## Ba2ScBiO6 (R-3), on the lattice of Pb2ScBiO6
TASK results
electron effective mass m*: 0.51 m₀

## β-Ga2Se3 (Cc), -2% uniaxial strain along [001]
r2SCAN results
electron effective mass m*: 0.18 m₀

## Rb2SBr4 (No. 139), sheared by +3% between the [100] and [001] axes
PBEsol results
remark: doubtful
electron effective mass m*: 0.64 m₀

## barium bismuth hafnium oxide BaBi2HfO6 (No. 146), sheared by +2.25% between the [0001] and [1-100] axes
HSE06 results
remark: doubtful
electron effective mass m*: 0.99 m₀

## C6H8N10O10 (No. 2)
rVV10 results
remark: doubtful: the cell isn't fully relaxed
electron effective mass m*: 4.08 m₀

## BaSrRhH5 (Imm2), +1.2% uniaxial strain along [100]
MS2 results
electron effective mass m*: 0.72 m₀

## Cs4Au2PSb (Amm2)
TPSS results
electron effective mass m*: 0.48 m₀

## TeAsBr (No. 156)
r2SCAN+D3(BJ) results
remark: doubtful: two programs disagree under rev-vdW-DF2
electron effective mass m*: 0.25 m₀